Simulation summary

CsCl-type RuAl(110) with random on-lattice roughness from 0.5 ML of self-adatoms, averaged over 2 configurations, surface cell area 101 Å² | r2SCAN meta-GGA (remark: not checked against measurements; a lower electronic state was found but not used) | fraction of reflected electrons that keep their in-plane wavevector 0.36 | fraction of electrons reflected into another band 0.45
face-centered cubic Al(111) with randomly deposited, annealed O at an areal density of 16.3 atoms/nm², averaged over 2 configurations, surface cell area 111 Å² | r2SCAN meta-GGA (remark: not checked against measurements) | fraction of reflected electrons that keep their in-plane wavevector 0.40 | fraction of electrons reflected into another band 0.09